r2SCAN+rVV10 gives the band of the rock of CH3 bonded to N (mixed with the antisymmetric N-C stretch of CH3 bonded to N; torsion of OH bonded to Si; the 2nd highest in wavenumber of 3 such; 9 modes per cell) at the reacting site after the step Hf-O-H* + Hf(NMe2)4 → Hf-O-Hf(NMe2)3* + HNMe2 (earlier: HfCl4 binds at O-H and loses Cl as HCl, then H2O replaces the grafted group's Cl with OH, releasing HCl (three times)) on α-cristobalite SiO2(101) slab bearing 4.9 single silanols (≡Si-OH) per square nanometer of surface (slab model with a cell area of 1.6 nm²) (remark: not checked against measurements; the product may have lower forms) an IIR per cell (E ⊥ surface) of 15 km/mol. GGA-PBEsol predicts that the band of the symmetric C-H stretch of CH3 bonded to Si (3 modes per cell) at the reacting site after the step SiMe3(NMe2) → SiMe3* + NMe2* on clean hexagonal La2O3(0001) (slab model with a cell area of 1.2 nm²) (remark: not checked against measurements; the product may have lower forms) has an IIR per cell (E ⊥ surface) of 6.8 km/mol. GGA-PBEsol gives the band of the antisymmetric deformation of GeH3 bonded to Ge (2 modes per cell) at the reacting site after the step GeH4(g) → GeH3* + H* (at the two atoms of one dimer (bare Ge and bare Ge)) on otherwise H-terminated Si(001)-2×1 (slab model with a cell area of 2.4 nm²) (remark: not checked against measurements; the product may have lower forms) an IIR per cell (E ⊥ surface) of 2.5 km/mol. rev-vdW-DF2 gives the band of the symmetric Si-Cl stretch of Cl bonded to Si (mixed with the Si-Si stretch of Si bonded to three Cl and Si; the highest in wavenumber of 3 such; one mode per cell) at the reacting site after the step O-H* + Si2Cl6 → O-Si(SiCl3)Cl2* + HCl (SiCl3 = trichlorosilyl) on amorphous InGaZnO4 surface carrying 6.9 × 10¹⁴ OH/cm² (slab model with a cell area of 1.2 nm²) (remark: not checked against measurements; one small patch, and a learned potential made the glass; the product may have lower forms) an IIR per cell (E ⊥ surface) of 6.7 km/mol. GGA-PBEsol predicts that the band of the bend of CH bonded to two C and Pt (mixed with the C-C stretch of CH bonded to two C and Pt; rock of CH3 bonded to C; the 4th highest in wavenumber of 7 such; one mode per cell) at the reacting site after the step Pt(MeCp)Me3 → Pt(MeCp)Me2* + Me* on Ru(0001), with a quarter layer of O in hcp hollows (2×2) (slab model with a cell area of 1.0 nm²) (remark: not checked against measurements; the product may have lower forms) has an IIR per cell (E ⊥ surface) of 0.3 km/mol. GGA-PBEsol gives the band of the Si-H stretch of SiH3 bonded to Si (the higher in wavenumber of 2 such; 2 modes per cell) at the reacting site after the step Si2H6(g) → Si2H5* + H* (at the two atoms of one dimer (bare Si and bare Si)) on clean Si0.5Ge0.5(001)-2×1 (slab model with a cell area of 2.5 nm²) (remark: not checked against measurements; the product may have lower forms) an IIR per cell (E ⊥ surface) of 39 km/mol. r2SCAN+rVV10 predicts that the band of the rock of CH3 bonded to Si (the lower in wavenumber of 2 such; one mode per cell) at the reacting site after the step N-H* + SiMe2(NMe2)2 → N-SiMe2(NMe2)* + HNMe2 on β-Si3N4(0001) with 6.0 NH2 and 6.0 NH per nm² (1.5 nm² cell) (remark: not checked against measurements; the product may have lower forms) has an IIR per cell (E ⊥ surface) of 0.0 km/mol. r2SCAN+rVV10 gives the band of the symmetric Mo-C stretch of CH2 bonded to C and three Mo (mixed with the skeletal bend at CH2 bonded to C and three Mo; skeletal bend at Mo bonded to C and 10 Mo; one mode per cell) at the reacting site before the step Et* → CH2=CH2* + H* (earlier: Et is adsorbed alone) on clean Mo(110) surface (slab model with a cell area of 1.1 nm²) (remark: not checked against measurements) an IIR per cell (E ⊥ surface) of 0.0 km/mol. GGA-PBEsol predicts that the band of the bend of GeH bonded to three Ge (6 modes per cell) at the reacting site after the step O-H* + HfCl4 → O-HfCl3* + HCl on Ge(100)-(2×1):H,OH (one of each per dimer, OH at the same end of every dimer in a row) (slab model with a cell area of 1.3 nm²) (remark: not checked against measurements; the product may have lower forms) has an IIR per cell (E ⊥ surface) of 5.4 km/mol. rev-vdW-DF2 gives the band of the O-H stretch of hydrogen-bonded OH bonded to two Al (the lower in wavenumber of 2 such; one mode per cell) at the reacting site after the step O-H* + Si(nPr)Cl3 → O-Si(nPr)Cl2* + HCl on α-Al2O3(0001) (hydroxylated, bridging OH: 15.3 nm⁻²) (slab model with a cell area of 1.4 nm²) (remark: not checked against measurements; the product may have lower forms) an IIR per cell (E ⊥ surface) of 0.0 km/mol. r2SCAN+rVV10 predicts that the band of the Al-O stretch of OH bonded to Al and Hf (mixed with the rock of CH2 bonded to Al and C; one mode per cell) at the reacting site after the step O-H* + AlEt3 → O-AlEt2* + C2H6 on hydroxylated monoclinic HfO2(-111), with 2.3 terminal OH and 2.3 bridging OH per nm² (1.3 nm² cell) (remark: not checked against measurements; the product may have lower forms) has an IIR per cell (E ⊥ surface) of 0.1 km/mol. GGA-PBEsol gives the band of the C-H stretch of CH3 bonded to N (the higher in wavenumber of 2 such; one mode per cell) at the reacting site after the step SiMe3(NMe2) → SiMe3* + NMe2* on bare (110) surface of InP (slab model with a cell area of 1.5 nm²) (remark: not checked against measurements; the product may have lower forms) an IIR per cell (E ⊥ surface) of 21 km/mol. r2SCAN+rVV10 gives the band of the O-H stretch of weakly hydrogen-bonded OH bonded to Al (one mode per cell) at the reacting site after the step O-H* + SiMe3(NMe2) → O-SiMe3* + HNMe2 on AlN(10-10) surface with each top-layer Al capped by one OH and each top-layer N by one H (slab model with a cell area of 0.9 nm²) (remark: not checked against measurements; the product may have lower forms) an IIR per cell (E ⊥ surface) of 62 km/mol.